Calculated properties

## TaN [P-62m], vacancy-assisted Cr migration, occupying the Ta lattice site, associated with a missing Ta atom
DFT-r2SCAN results
remark: this method missed its lab check; may not be converged with the cell's size
Q at fixed vacancy concentration: 4.08 eV

## Pd2Si [P-62m], vacancy-assisted Fe migration, occupying the Pd lattice site, associated with a missing Pd atom
DFT-r2SCAN results
remark: this method missed its lab check; a lower path may be missing
Q at fixed vacancy concentration: 0.90 eV

## IrSi [Pnma], Ag migration by the vacancy mechanism, on Si's site, paired with a vacancy of Si, axes b < a < c
optB86b-vdW on r2SCAN geometries results
remark: the same calculation in r2SCAN missed its lab check
Q at fixed vacancy concentration: 0.59 eV

## ScAl [Pm-3m], vacancy-assisted Ru migration, Ru substituting for Sc together with an Sc vacancy as the initial state, whose lowest-energy solute-vacancy complex places Ru on an Al site
DFT-r2SCAN results
remark: this method missed its lab check; the whole cell distorts, so it may depend on the cell's size; may not be converged with the cell's size; an upper bound
Q at fixed vacancy concentration: 1.33 eV

## Ni2Si [Pnma], vacancy-assisted Al migration, Ni-substitutional, in a pair with V_Ni, axes chosen so that c > a > b
PBEsol on r2SCAN geometries results
remark: the same calculation in r2SCAN missed its lab check
Q at fixed vacancy concentration: 1.18 eV

## V2AlC [P63/mmc], vacancy-assisted Cd migration, occupying the Al lattice site, associated with a missing Al atom
optB86b-vdW on r2SCAN geometries results
remark: the same calculation in r2SCAN missed its lab check
Q at fixed vacancy concentration: 0.73 eV

## TiAl3 [I4/mmm], vacancy-assisted Os migration, Os substituting for Al together with an Al vacancy as the initial state, whose lowest-energy solute-vacancy complex places Os on an Ti site
DFT-r2SCAN results
remark: this method missed its lab check
Q at fixed vacancy concentration: 1.07 eV

## Ni3Si [Pm-3m], Li migration by the vacancy mechanism, on Ni's site, paired with a vacancy of Ni
RPBE on r2SCAN geometries results
remark: the same calculation in r2SCAN missed its lab check; an upper bound
Q at fixed vacancy concentration: 0.80 eV

## MoP [P-6m2], vacancy-assisted Be migration, occupying the Mo lattice site, associated with a missing Mo atom
RPBE on r2SCAN geometries results
remark: the same calculation in r2SCAN missed its lab check; a structure wasn't relaxed in its final electronic state; an upper bound
Q at fixed vacancy concentration: 3.44 eV

## RhAl [Pm-3m], vacancy-assisted Os migration, Os substituting for Al together with an Al vacancy as the initial state, whose lowest-energy solute-vacancy complex places Os on an Rh site
PBEsol on r2SCAN geometries results
remark: the same calculation in r2SCAN missed its lab check; an upper bound
Q at fixed vacancy concentration: 1.88 eV

## AuAl2 [Fm-3m], vacancy-assisted Ge migration, occupying the Al lattice site, associated with a missing Al atom
RPBE on r2SCAN geometries results
remark: the same calculation in r2SCAN missed its lab check
Q at fixed vacancy concentration: 0.61 eV

## PtAl2 [Fm-3m], vacancy-assisted Cu migration, occupying the Al lattice site, associated with a missing Al atom
RPBE on r2SCAN geometries results
remark: the same calculation in r2SCAN missed its lab check
Q at fixed vacancy concentration: 0.83 eV

## IrAl [Pm-3m], vacancy-assisted Ru migration, Ru substituting for Al together with an Al vacancy as the initial state, whose lowest-energy solute-vacancy complex places Ru on an Ir site
optB86b-vdW on r2SCAN geometries results
remark: the same calculation in r2SCAN missed its lab check; an upper bound
Q at fixed vacancy concentration: 1.86 eV

## MoN [Pnma], vacancy-assisted Os migration, Mo-site substitution plus Mo vacancy, b < c < a cell convention
DFT-r2SCAN results
remark: this method missed its lab check; the perfect host can distort, which makes this less sure
Q at fixed vacancy concentration: 2.49 eV

## TiSi [Pnma], vacancy-assisted Mn migration, Ti-site substitution plus Ti vacancy, b < c < a cell convention
DFT-r2SCAN results
remark: this method missed its lab check
Q at fixed vacancy concentration: 2.93 eV

## WC [P-6m2], vacancy-assisted Ca migration, occupying the W lattice site, associated with a missing W atom
PBEsol on r2SCAN geometries results
remark: the same calculation in r2SCAN missed its lab check; may not be converged with the cell's size
Q at fixed vacancy concentration: 3.01 eV

## ZrC [Fm-3m], Fe migration by the vacancy mechanism, on Zr's site, paired with a vacancy of Zr
DFT-r2SCAN results
remark: this method missed its lab check; a lower path may be missing
Q at fixed vacancy concentration: 2.37 eV

## TiSi2 [Cmcm], vacancy-assisted Sb migration, Si-site substitution plus Si vacancy, a < c < b cell convention
PBEsol on r2SCAN geometries results
remark: the same calculation in r2SCAN missed its lab check
Q at fixed vacancy concentration: 0.30 eV

## WSi2 [I4/mmm], vacancy-assisted Nb migration, occupying the W lattice site, associated with a missing W atom
DFT-r2SCAN results
remark: this method missed its lab check; may not be converged with the cell's size; a structure wasn't relaxed in its final electronic state; an upper bound
Q at fixed vacancy concentration: 7.08 eV

## TiB2 [P6/mmm], vacancy-assisted Re migration, occupying the Ti lattice site, associated with a missing Ti atom
DFT-r2SCAN results
remark: this method missed its lab check; may not be converged with the cell's size
Q at fixed vacancy concentration: 6.20 eV

## NiSi [Pnma], vacancy-assisted Ir migration, Ni-substitutional, in a pair with V_Ni, axes chosen so that c > a > b
DFT-r2SCAN results
remark: this method missed its lab check
Q at fixed vacancy concentration: 2.93 eV

## ZrB2 [P6/mmm], vacancy-assisted Bi migration, occupying the Zr lattice site, associated with a missing Zr atom
RPBE on r2SCAN geometries results
remark: the same calculation in r2SCAN missed its lab check; may not be converged with the cell's size; an upper bound
Q at fixed vacancy concentration: 4.76 eV

## Ti2CN [I41/amd], vacancy-assisted Pt migration, ordered compound, not a random alloy, X_Ti–V_Ti pair (X = migrating atom)
optB86b-vdW on r2SCAN geometries results
remark: the same calculation in r2SCAN missed its lab check
Q at fixed vacancy concentration: 3.30 eV

## Ru2Al3 [I4/mmm], vacancy-assisted Na migration, occupying the Al lattice site, associated with a missing Al atom
PBEsol on r2SCAN geometries results
remark: the same calculation in r2SCAN missed its lab check; an upper bound
Q at fixed vacancy concentration: 0.96 eV